Computed values

According to PBEsol, IrMgP [P-62m, hexagonal] has a density of states within about 0.4 eV of the Fermi level of 0.263 states/eV per atom.

According to HSE06, CaGaGePd2 [P4/nmm, tetragonal] has a density of states within about 0.4 eV of the Fermi level of 0.428 states/eV per atom.

According to r2SCAN, NiAs-type ZrTe [P63/mmc] has a density of states within about 0.4 eV of the Fermi level of 0.435 states/eV per atom, a shear modulus (Hill average) of 58.85 GPa, a Young's modulus (Hill average) of 147.3 GPa, an elastic constant C11 of 132.9 GPa, an elastic constant C12 of 66.91 GPa and an elastic constant C13 of 78.13 GPa.

According to BEEF-vdW, PdSn5 [Fmmm, orthorhombic] has a density of states within about 0.4 eV of the Fermi level of 0.463 states/eV per atom.